DFT results

## AlBN2 in P3m1, (11-20) surface, 4.3 Å film
HSE06@PBE results
calculated min. direct gap: 3.232 eV

## ordered Ge$_{1.5}$Si$_{1.5}$N$_4$ in P$\bar{6}$, neutral N on the Ge site, 28-site supercell, all Δμ = 0 relative to the elemental phases
WC results
remark: doubtful: it includes the strain energy of another functional's geometry
formation energy E$_f$: 6.09 eV

## NbS$_3$SeW in P3m1, Br incorporated on the S sublattice (site 3 of 3), with 16.7% bromine
PBE+D3(BJ) results
a-axis length: 3.265 Å
lattice parameter c: 12.20 Å
average distance from the dopant site to its 3 nearest neighbors: 2.664 Å
ΔV$_{atom}$/V$_{atom}$: 1.036 %

## O$_9$Re$_2$W in P4/mmm
RPBE results
remark: doubtful: it includes the strain energy of another functional's geometry
E$_{form}$: -1.68 eV atom⁻¹

## (110) zircon-type O$_4$SiZr surface, d$_{slab}$ = 7.0 Å
LDA results
electron affinity χ: 3.77 eV

## wurtzite AsGa, Al incorporated on the Ga sublattice, 1 out of 24
LDA results
calculated E$_{gap}$ (HOMO-LUMO): 0.000 eV
calculated widest band gap in the vicinity of the Fermi level: 0.487 eV
experiment: undoped AsGa (phase not stated): band gap 1.42 eV (298 K, direct, high purity)

## WP in P63mc, (10-10) surface, 5.2 Å film
WC results
remark: doubtful: it includes the strain energy of another functional's geometry
surface energy γ: 1.30 J m⁻²

## HfNb3Al2C2 in P3m1, neutral Al vacancy (next to 6 Al and 6 Nb), 32-atom cell, from the pure elements
SevenNet-0 (machine-learned potential) results
formation energy E$_f$: 2.33 eV